r2SCAN meta-GGA run on LaAlGa2O6 (No. 148) finished: formation energy = -2.76 eV/atom
r2SCAN meta-GGA run on TiSn (P63/mmc) finished: formation energy = -0.16 eV/atom
AM05 run on MgAl2GeN4 (No. 82) finished: formation energy = -1.03 eV/atom
TM run on Y2Mn2FeCoGe4 (No. 21) (remark: doubtful: it includes the strain energy of another functional's geometry) finished: formation energy = -0.57 eV/atom
BEEF-vdW run on VZrSnSe6 (No. 146) finished: formation energy = -0.69 eV/atom
r²SCAN+D3(BJ) run on ZnSe (No. 136) (remark: doubtful: it includes the strain energy of another functional's geometry) finished: formation energy = -0.77 eV/atom; vs measured: ZnSe (F-43m): formation enthalpy = -163 kJ/mol
SOGGA11 run on CaRuCuSi2 (No. 119) finished: formation energy = -0.51 eV/atom
r2SCAN meta-GGA run on ScAlF6 (Fm-3m) finished: formation energy = -4.07 eV/atom
rVV10 run on ZrTeSe4 (No. 12) finished: formation energy = -0.63 eV/atom
MACE-MPA-0 (machine-learned potential) run on Zr3NbPd2 (No. 123) finished: formation energy = -0.42 eV/atom
r2SCAN meta-GGA run on AlZrZnSn (No. 47) finished: formation energy = -0.31 eV/atom
r²SCAN+SOC run on BaMg5P4 (No. 164) finished: formation energy = -0.95 eV/atom